r2SCAN+rVV10 run on trigonal W2STe3 in P-3m1, molybdenum on the tungsten site (Mo_W) (next to 6 Te), 1 in 12 finished: lattice parameter along the a axis = 3.439 Å, c-axis lattice parameter = 27.68 Å, average distance from the dopant site to its 6 nearest neighbors = 2.702 Å, relative change in mean atomic volume = 0.064 %
GGA-PBEsol run on Ni3AuSn6 in R-3m, (11-20) surface, 6.4 Å film finished: density of electronic states g(E) within roughly 0.2 eV on either side of the Fermi level = 0.598 states/eV per atom
GGA-PBEsol run on hexagonal TiMoAlC(11-20) slab in P63mc, 4.5 Å film finished: work function Φ = 3.38 eV
HSE run on tetragonal V4Cr5(100) slab in I4/mmm, 8.6 Å film finished: theoretical bandgap energy = 0.00 eV
r²SCAN run on monoclinic magnesium heptaboride in C2/m, tin on the magnesium site (Sn_Mg) (12-fold site), 1 in 8 finished: lattice parameter along the a axis = 10.09 Å, b-axis length = 10.56 Å, c-axis lattice parameter = 5.982 Å, average distance from the dopant site to its 12 nearest neighbors = 2.397 Å, relative change in mean atomic volume = 1.815 %
SevenNet-0 (machine-learned potential) run on tetragonal Ca2MgInO in P4/mmm (remark: doubtful: it relaxed to a cell whose proportions differ from the given one's by over 8%) finished: bulk modulus K = 61 GPa
rMS-RPBEl run on rhombohedral MoCo3Ge4 in R3 (remark: doubtful: it includes the strain energy of another functional's geometry) finished: ΔHf = -0.16 eV/atom
r2SCAN+SOC run on Pt3Al in Pm-3m, Pd substituting for Al, 25% Pd finished: density of electronic states g(E) within roughly 0.4 eV on either side of the Fermi level = 0.788 states/eV per atom
HSE run on monoclinic Hf2Se3(010) slab in C2/c, 16.7 Å film finished: theoretical bandgap energy = 0.00 eV
r2SCAN+D3(BJ)-ATM run on trigonal GaAl7P8 in P3m1, neutral antisite aluminum on the phosphorus sublattice (Al_P) (site 3 of 8), 48-atom cell (remark: doubtful) finished: theoretical energy gap between occupied and unoccupied states = 0.164 eV
r2SCAN+SOC run on monoclinic TiMo2Al8 in Cm, zirconium on the titanium site (Zr_Ti), 1 in 5 finished: density of electronic states g(E) within roughly 0.4 eV on either side of the Fermi level = 0.399 states/eV per atom
GGA-PBEsol run on orthorhombic BaSr2Pd2(110) slab in Cmc21, 13.2 Å film finished: work function Φ = 2.60 eV